DFT results

Crystal; Symmetry; Method; Shear modulus (Hill average) [GPa]; Young's modulus (Hill average) [GPa]; Highest zone-centre vibration of the computed cell [cm⁻¹]; Energy of mixing from BeZn2SSe2 and BeZn2STe2 in the Imm2 structure [meV/atom]; Poisson's ratio (Hill average); Longitudinal speed of sound in a polycrystal [km/s]
BeZn2STeSe; C2, monoclinic; PET-MAD-S 1.6 (machine-learned potential); 35.57; 89.94; 509.6; 9.289; 0.264; 4.770